[DFT-r2SCAN] BaCo₂P₂ (I4/mmm, #139): formation energy = -0.86 eV/atom
[DFT-r2SCAN] monoclinic lithium metastannate (C2/c, #15): formation energy = -2.06 eV/atom
[r²SCAN+rVV10] CsTl3Bi2 (P-62m): formation energy = -0.04 eV/atom
[r²SCAN+rVV10] vanadium monoarsenide (P6₃/mmc, #194): formation energy = -0.68 eV/atom
[DFT-r2SCAN] SrCa₂CdO₄ (R-3m, #166): formation energy = -2.65 eV/atom
[r²SCAN+U] melilite-type K₂CoV₂O₇: formation energy = -2.26 eV/atom
[r²SCAN+rVV10] Hf₃Sn (P6₃/mmc, #194): formation energy = -0.28 eV/atom
[DFT-r2SCAN] CaRh₆As₄ (P-6m2, #187): formation energy = -0.71 eV/atom
[DFT-HSE06] FeB₂O₄ (C2/c, #15): formation energy = -2.25 eV/atom
[r²SCAN+U] double perovskite La₂NiIrO₆: formation energy = -2.49 eV/atom
[r²SCAN+rVV10] lithium cyanide (Pnma, #62): formation energy = -0.32 eV/atom; vs expt.: formation enthalpy -121 kJ/mol, or -0.418 eV/atom
[DFT-HSE06] SrAu2SnSe4 (I222): formation energy = -0.75 eV/atom
[DFT-r2SCAN] ZnTiNb₂O₈ (P2, #3): formation energy = -2.80 eV/atom
[r²SCAN+rVV10] trimagnesium dinitride (Pmma, #51): formation energy = -0.86 eV/atom; vs expt.: Mg3N2 (Ia-3): formation enthalpy -461.2 kJ/mol (298 K)
[DFT-r2SCAN] Ba₄LuAu₇F₃₂ (P1, #1): formation energy = -2.35 eV/atom
[DFT-r2SCAN] SrNiAl₄ (Cmcm, #63): formation energy = -0.36 eV/atom